When an ordered alloy with Be on 1 of 8 Al sites in AlN (space group P63mc) (wurtzite structure, neutral Al7BeN8 cell of symmetry P3m1, in shear on (10-10) along [-12-10], other stresses relaxed) is calculated with DFT (PBEsol), the true shear stress (at 1.4% shear strain) is 1.22 GPa, the true shear stress (at 3.5% shear strain) is 3.08 GPa, the true shear stress (at 7% shear strain) is 6.23 GPa, the true shear stress (at 10.5% shear strain) is 9.11 GPa, the true shear stress (at 14% shear strain) is 11.5 GPa and the true shear stress (at 17.5% shear strain) is 13.4 GPa.